{"compound": "low-density a-InGaZnO4 (ρ = 4.75 g/cm³)", "system": "O atom (bonded to 2 Ga and 1 Zn; to 1 In and 2 Ga without the defect; 3.38 Å from the defect) at an O vacancy (charge 0; the missing O was bonded to 1 In and 2 Zn; nearest metals In at 2.0 Å, Zn at 2.2 Å, Zn at 2.6 Å, Ga at 3.1 Å and Ga at 3.3 Å)", "method": "r2SCAN meta-GGA", "remark": "not checked against measurements; a learned potential made the glass; includes a lasting rearrangement of the glass; with the core hole its sign may differ", "initial-state O 1s binding energy relative to the average for oxygen in the defect-free film [eV]": 0.12, "O 1s binding energy shift without final-state effects, relative to the same atom in the absence of the defect [eV]": 0.48}
{"compound": "α-cristobalite SiO2(101) with 2.4 OSiMe3 and 2.4 OH per nm²", "system": "F atom (bonded to B; one of 3 alike) of intact adsorbed BF3, coverage 0.61 per nm²", "method": "HSE06 ΔSCF on r2SCAN+rVV10 geometries", "remark": "its lab check passed, but had no case like this; one of several forms of this termination", "binding energy Eb of the fluorine 1s level with respect to the vacuum level of the surface without adsorbates (calibrated to one measured line) [eV]": 691.55}
{"compound": "Si(111), with one H on each top Si atom", "system": "ordered monolayer of the alkene C12H7F17 (Si-H* + R-CH=CH2 → Si-CH2CH2R*, R = 1H,1H,2H,2H-perfluorodecyl), 3.13 molecules per nm², 2 per cell", "method": "rev-vdW-DF2", "count of tail torsion angles in the gauche state [per cell]": 0, "average number of bonds between adsorbate and surface, Nb [per molecule]": 1, "average adsorbate–substrate bond length d(C–Si) [angstrom]": 1.92}
{"compound": "β-LiSn", "space_group": "No. 141", "system": "geometry optimized at the r²SCAN level", "method": "HSE06 hybrid DFT", "ballistic-limit conductance per cross-sectional area, current crossing the (001) plane [×10¹⁵ S/m²]": 0.365, "ballistic-limit conductance per cross-sectional area, current crossing the (100) plane [×10¹⁵ S/m²]": 0.367, "ballistic-limit conductance per cross-sectional area, current crossing the (110) plane [×10¹⁵ S/m²]": 0.386, "ballistic-limit conductance per cross-sectional area, current crossing the (101) plane [×10¹⁵ S/m²]": 0.368, "ballistic-limit conductance per cross-sectional area, current crossing the (111) plane [×10¹⁵ S/m²]": 0.386}